Calculated properties

crystal, space group, case, functional, result
AlGa₂LiMg₆Te₉, Cm, "gap: HSE06, wavelength: 589, thickness: 500", "r²SCAN with spin-orbit coupling, by independent particles and with the shift to HSE06's gap", spread of the absorption onset energy E_onset between polarisations (with SOC) 1.39 eV; solar cell efficiency limit η_max at 500 nm absorber thickness including spin-orbit interaction 24.2 %; electronic part of the relative permittivity at the IPA level with spin-orbit effects 6.25
Bi₂Ca₂O₇, Imma, "gap: HSE06, wavelength: 430, thickness: 400", "r²SCAN with spin-orbit coupling, by independent particles and with the shift to HSE06's gap", spread of the absorption onset energy E_onset between polarisations (with SOC) 0.23 eV; optical absorption coefficient at 430 nm including spin-orbit coupling 5.54 per μm; solar cell efficiency limit η_max at 400 nm absorber thickness including spin-orbit interaction 15.8 %; electronic part of the relative permittivity at the IPA level with spin-orbit effects 4.57
AlO₆ScTe, P4₂nm, "gap: HSE06, wavelength: 589, thickness: 500", "r²SCAN with spin-orbit coupling, by independent particles and with the shift to HSE06's gap", spread of the absorption onset energy E_onset between polarisations (with SOC) 0.35 eV; optical absorption coefficient at 589 nm including spin-orbit coupling 0 per μm; solar cell efficiency limit η_max at 500 nm absorber thickness including spin-orbit interaction 0.0 %; electronic part of the relative permittivity at the IPA level with spin-orbit effects 3.66; Vd (with SOC) 43.3
Rb₂Te₂, Pbam, "gap: HSE06, wavelength: 589, thickness: 500", "r²SCAN with spin-orbit coupling, by independent particles and with the shift to HSE06's gap", spread of the absorption onset energy E_onset between polarisations (with SOC) 1.53 eV; solar cell efficiency limit η_max at 500 nm absorber thickness including spin-orbit interaction 22.2 %; electronic part of the relative permittivity at the IPA level with spin-orbit effects 5.30
ZnGa4Se5, P-3m1, "gap: HSE06, wavelength: 589, thickness: 500", "r²SCAN with spin-orbit coupling, by independent particles and with the shift to HSE06's gap", spread of the absorption onset energy E_onset between polarisations (with SOC) 1.08 eV; solar cell efficiency limit η_max at 500 nm absorber thickness including spin-orbit interaction 20.1 %; electronic part of the relative permittivity at the IPA level with spin-orbit effects 6.71